compound & case & theory & remark & Bader charge of the reacting Cu atom at the transition state [e] & Bader charge of the reacting C atom at the transition state [e] & Bader charge of the reacting H atom at the transition state [e] \\
\hline
Cu (111), bare & reaction Ru(EtCp)2 → C14H17Ru* + H* (by C-H scission; Ru(EtCp)2 = bis(ethylcyclopentadienyl)ruthenium) at a full inhibitor layer of acetylacetone (enol) (bound by Hacac → C5H7O2* + ½ H2; 2.7 per nm²), less one molecule per cell,, lateral cell area: 1.48 nm² & r2SCAN+rVV10 & the inhibitors move aside, over an unknown barrier & 0.18 & -0.34 & -0.13 \\